Calculations on Sc3Rh4Cu [R-3m] with DFT (r2SCAN) yield a magnetization M of 0.00 μ_B/atom.

Calculations on tetragonal AlCdAgTe3 [I-42d] with r2SCAN+rVV10 yield a magnetization M of 0.00 μ_B/atom.

With r2SCAN+rVV10, we obtain for hexagonal CuLa3SiSe7 [P63] a magnetization M of 0.00 μ_B/atom.

Calculations on orthorhombic MoNbC [Fdd2] with r2SCAN+rVV10 yield a magnetization M of 0.00 μ_B/atom.

Calculations on rhombohedral Bi3LuO6 [R-3] with hybrid DFT (HSE06) yield a magnetization M of 0.00 μ_B/atom.

Calculations on orthorhombic Al2CoY [Cmcm] with DFT (r2SCAN) yield a magnetization M of 0.00 μ_B/atom.

Calculations on orthorhombic MnNaAsO4 [Pnma] with r2SCAN+U yield a magnetization M of 0.00 μ_B/atom.

With r2SCAN+rVV10, we obtain for CuHgSI [Pna21] a magnetization M of 0.00 μ_B/atom.